With r2SCAN-D4//PBE0-D3(BJ), we obtain for the gas-phase reaction Sn(iPr)(NMe2)3 → SnH(iPr)(NMe2)2 + MeN=CH2 (remark: not checked against measurements) a one-step enthalpy of the transition state relative to the reactants at 298 K of 213.0 kJ/mol. Calculations on the gas-phase protolysis CoCp2 + HCOOH → Co(HCOO)Cp + CpH with ωB97M-V//ωB97X-D3(BJ) (remark: this method missed its lab check on activation energies; part of the path wasn't followed, so the barrier may be higher) yield a 298 K activation enthalpy for the doublet channel measured from the separated-reactant asymptote of 80.4 kJ/mol. With r2SCAN-D4//ωB97X-D3(BJ), we obtain for the gas-phase abstraction TaF5 + H → TaF4 + HF (remark: the same calculation in ωB97M-V missed its lab check on activation energies; strong spin-orbit coupling is left out) a 298 K activation enthalpy for the doublet channel measured from the separated-reactant asymptote of 50.7 kJ/mol. Calculations on the gas-phase reaction Y(iPr-fmd)3 + NH3 → Y(NH2)(iPr-fmd)2 + HiPr-fmd (iPr-fmd: N,N'-diisopropylformamidinato) with r2SCAN-D4//PBE0-D3(BJ) (remark: not checked against measurements; the saddle lies below the separated products; the barrier from the reactants' complex may be much higher) yield a ΔH‡ (298 K), one step, relative to separated reactants of -8.0 kJ/mol. With CCSD(T)//ωB97X-D3(BJ), we obtain for the gas-phase addition RuO4 + CH3OH → RuO3(CH3O)(OH) (remark: not checked against measurements; its basis overbinds saddles with such heavy atoms, so the barrier is probably too low) an activation enthalpy ΔH‡ at 298 K for the singlet pathway from isolated reactants of 107.5 kJ/mol. With ωB97M-V//ωB97X-D3(BJ), we obtain for the gas-phase reaction MoOF4 + Si(NH2)(OSiH3)3 → Mo(NHSi(OSiH3)3)(OH)F4 (second reactant: a molecular model of an amino group on oxide; surface modeled: silicon oxynitride) (remark: not checked against measurements) an activation enthalpy ΔH‡ at 298 K for the singlet pathway from isolated reactants of 135.9 kJ/mol. With CCSD(T)//PBE0-D3(BJ), we obtain for the gas-phase reaction Bi(OEt)3 → BiH(OEt)2 + MeCHO (remark: not checked against measurements) a one-step enthalpy of the transition state relative to the reactants at 298 K of 159.7 kJ/mol. With r2SCAN+rVV10//PBE0-D3(BJ), we obtain for the gas-phase reaction Ni(CH2CHCH2)Cp → NiHCp + CH2CCH2 (remark: the same calculation in ωB97M-V missed its lab check on main-group barriers; the saddle lies below the separated products; a bond opens before this saddle, over an unknown barrier; the products need a change of spin) an Eyring activation enthalpy at 298 K (single step) of 130.7 kJ/mol.